tetragonal ordered Hf0.8Zr0.2Fe in P4/mmm
functional: DFT (r2SCAN)
E_form: -0.1 eV/atom

rhombohedral MgNpCl6 in R-3
functional: r2SCAN+rVV10
effective mass of electrons in the (001) plane: 19 m0
effective electron mass in the c direction: 7.4 m0

BaUTeO6 in P-31c
functional: DFT (r2SCAN)
mean Bader charge on barium atoms: 1.70 e
mean Bader charge on uranium atoms: 2.92 e
mean Bader charge on tellurium atoms: 2.42 e
mean Bader charge on oxygen atoms: -1.17 e

triclinic Rb4CdSi2O7 in P-1
functional: DFT (r2SCAN)
electron effective mass m*: 0.56 m0

MgAg4Al3 in C2/m
functional: DFT (r2SCAN)
ħω_p: 5.75 eV
root-mean-square Fermi velocity: 11.3 ×10⁵ m/s
product of resistivity and mean free path: 17.4 ×10⁻¹⁶ Ω m²
minimum plasma frequency: 4.66 eV
largest principal plasma frequency: 6.46 eV
product of bulk resistivity and mean free path (ρ0λ) along the optimal axis: 14.3 ×10⁻¹⁶ Ω m²

triclinic Cs4ZnGe2O7 in P-1
functional: r2SCAN shifted to the HSE06 gap
refractive index n at 6° from [010] (λ = 589 nm): 1.68
principal refractive index at 589 nm (14° from a): 1.69
refractive index (589 nm, 42° from c): 1.72

triclinic C7H7Ag2BrO8S in P-1
functional: r2SCAN+rVV10
elastic stiffness constant C44: 5.8 GPa
elastic stiffness constant C55: 18.8 GPa
elastic stiffness constant C66: 11.7 GPa
elastic stiffness constant C14: 1.7 GPa
elastic stiffness constant C15: 19.8 GPa
elastic stiffness constant C16: -6.2 GPa

tetragonal CaLaBi in I4/mmm
functional: r2SCAN+rVV10
logarithmic volume derivative of the magnetic moment: 1.36
bulk modulus B: 39.4 GPa